Computed values

compound  symmetry  system  theory  surface energy σ [J/m²]
LiBO2 (lithium metaborate)  P2_1  (10-1) face  r2SCAN  0.34